Calculated properties

kinetic Monte Carlo on the mean of r2SCAN and BEEF-vdW run on oxygen on Ti(0001), after 100 L of O2 at 350 K (remark: a bulk oxide is more stable) finished: oxygen coverage = 0.99 ML
kinetic Monte Carlo on r2SCAN (VASP) run on oxygen on Rh(111), after 530 L of O2 at 300 K finished: oxygen coverage = 0.48 ML
kinetic Monte Carlo on r2SCAN (VASP) run on chemisorbed oxygen on Pd(111) dosed at 700 K with 1 L of O2 finished: oxygen coverage = 0.02 ML
kinetic Monte Carlo on the mean of r2SCAN and BEEF-vdW run on O/Mo(1 ML)/W(110) (30 L O2 dosed at 200 K) finished: oxygen coverage = 0.98 ML
kinetic Monte Carlo on BEEF-vdW (VASP) run on chemisorbed oxygen on Ru(0001) dosed at 250 K with 1000 L of O2 finished: oxygen coverage = 0.80 ML
kinetic Monte Carlo on the mean of r2SCAN and BEEF-vdW run on chemisorbed oxygen on Nb(110) dosed at 350 K with 100 L of O2 (remark: a bulk oxide is more stable) finished: oxygen coverage = 1 ML
kinetic Monte Carlo on r2SCAN (VASP) run on chemisorbed oxygen on Co(0001) dosed at 350 K with 3 L of O2 finished: oxygen coverage = 0.09 ML
kinetic Monte Carlo on the mean of r2SCAN and BEEF-vdW run on chemisorbed oxygen on Mo(110) dosed at 450 K with 30 L of O2 finished: oxygen coverage = 0.76 ML
kinetic Monte Carlo on BEEF-vdW (VASP) run on O/Rh(1 ML)/Ir(111) (4.9 L O2 dosed at 450 K) finished: oxygen coverage = 0.41 ML
kinetic Monte Carlo on BEEF-vdW (VASP) run on O/Pt(1 ML)/Ru(0001) (3 L O2 dosed at 350 K) finished: oxygen coverage = 0.00 ML
kinetic Monte Carlo on BEEF-vdW (VASP, hop ceiling: 10) run on oxygen on a monolayer of Rh on Ru(0001), after 30 L of O2 at 200 K finished: oxygen coverage = 0.34 ML
kinetic Monte Carlo on r2SCAN (VASP) run on O/Pt(1 ML)/Ir(111) (1000 L O2 dosed at 400 K) finished: oxygen coverage = 0.00 ML
kinetic Monte Carlo on the mean of r2SCAN and BEEF-vdW run on oxygen on W(110), after 3 L of O2 at 300 K finished: oxygen coverage = 0.35 ML
kinetic Monte Carlo on the mean of r2SCAN and BEEF-vdW run on chemisorbed oxygen on Al(111) dosed at 600 K with 300 L of O2 (remark: a bulk oxide is more stable) finished: oxygen coverage = 1 ML
kinetic Monte Carlo on the mean of r2SCAN and BEEF-vdW run on O/Pd(1 ML)/Ru(0001) (1 L O2 dosed at 700 K) finished: oxygen coverage = 0.00 ML
kinetic Monte Carlo on the mean of r2SCAN and BEEF-vdW run on chemisorbed oxygen on Ni(111) dosed at 350 K with 3 L of O2 finished: oxygen coverage = 0.23 ML
kinetic Monte Carlo on BEEF-vdW (VASP, lattice side: 96, runs: 32) run on oxygen on Zr(0001), after 42 L of O2 at 300 K finished: oxygen coverage = 0.99 ML
kinetic Monte Carlo on PET-MAD (a learned potential) run on chemisorbed oxygen on V(110) dosed at 350 K with 3 L of O2 finished: oxygen coverage = 0.54 ML
kinetic Monte Carlo on r2SCAN (VASP) run on O/Rh(1 ML)/Pt(111) (30 L O2 dosed at 200 K) finished: oxygen coverage = 0.57 ML
kinetic Monte Carlo on the mean of r2SCAN and BEEF-vdW run on oxygen on a monolayer of Pd on Pt(111), after 3 L of O2 at 350 K (remark: a saddle wasn't confirmed) finished: oxygen coverage = 0.00 ML
kinetic Monte Carlo on BEEF-vdW (VASP) run on oxygen on Pt(111), after 3 L of O2 at 350 K finished: oxygen coverage = 0.00 ML